First-principles data

| crystal | space group | case | functional | remark | result |
|---|---|---|---|---|---|
| gas-phase dissociative electron attachment e⁻ + MoCp2H2 → MoCpH2⁻ + Cp | - | - | PBE0-D3(BJ)//ωB97X-D3(BJ) | not checked against measurements; the double hybrid and the other functionals disagree | 0 K thermochemical threshold energy 3.81 eV |
| CrB-type ZrAl | Cmcm | r2SCAN structure, axes a < c < b | HSE06 + Boltzmann transport with a constant mean free path | not checked against measurements | three-axis-averaged transverse orbital Δρ/ρ(0) at Bℓ = 100 T nm (ℓ the mean free path) 0.67 %; three-axis-averaged transverse orbital Δρ/ρ(0) at Bℓ = 1000 T nm (ℓ the mean free path) 25 %; orbital magnetoresistance with field parallel to current (average of three axes, B times mean free path = 100 T nm) 0.37 %; orbital magnetoresistance with field parallel to current (average of three axes, B times mean free path = 1000 T nm) 11 % |
| a-MoO₃ with 4.1 OH/nm² (Mo native oxide model) | - | reaction O-H* + MoO2(acac)2 → O-MoO2(acac)* + Hacac (MoO2(acac)2 = bis(acetylacetonato)dioxomolybdenum), in-plane cell area 1.46 nm² | r²SCAN+rVV10 | not checked against measurements; a structure isn't fully relaxed; one patch of a glass that a learned potential made | reaction energy to the fully separated products, referenced to the separated reactants -0.60 eV; gaseous product desorption energy 0.52 eV |
| the gas-phase dissociative ionization e⁻ + InCl(NH2)2 → In(NH2)2 + Cl⁺ + 2 e⁻ | - | - | PBE0-D3(BJ)//ωB97X-D3(BJ) | not checked against measurements | 0 K thermochemical threshold energy 16.95 eV |
| AlH₃F/Al₃Ti(110) (Al-terminated) | - | - | rev-vdW-DF2 | this method missed its lab check; some starts fell apart, so it may be short-lived | energy of formation from Al(s), HF(g) and H₂(g) -2.32 eV |
| the gas-phase dissociative ionization e⁻ + SiH2(CF3) → SiH2 + CF3⁺ + 2 e⁻ | - | - | ωB97M-V//ωB97X-D3(BJ) | not checked against measurements | 0 K thermochemical threshold energy 11.47 eV |
| a-SiO₂ with a surface OH coverage of 4.1 per nm² | - | reaction OH* + EtOH → OEt* + H2O (EtOH = ethanol), in-plane cell area 1.45 nm² | rev-vdW-DF2//r²SCAN+rVV10 | not checked against measurements; one patch of a glass that a learned potential made; the gaseous product is hardly bound there; the slab has a lower form | reaction energy with the products still adsorbed, referenced to the separated reactants -0.14 eV |
| InGaZnO₄ (indium gallium zinc oxide) | P2/m, No. 10 | interstitial gold (Auᵢ) diffusion, with its cations ordered, path: the lowest for long-range travel along one line, charge +1 | PBEsol | depends on the cell's size; not checked against measurements | migration barrier 0.84 eV |